PBEsol on HSE06 geometries predicts that the O–Ga complex (O_N–Ga_Al) in aluminum nitride (AlN) (charge 0, spin 1/2, about Cs symmetry, nucleus: Al with 4 N at 1.87 to 1.90 Å, 6.27 Å from the atom with the most spin, mean of 2 alike) (remark: this charge is never the stable one; rough, as it's sensitive to the k-mesh; the isotropic part lacks core polarization) has an isotropic hyperfine parameter a for ²⁷Al of 11.9 MHz and a ²⁷Al anisotropic hyperfine constant b (A∥ = a + 2b) of -0.12 MHz.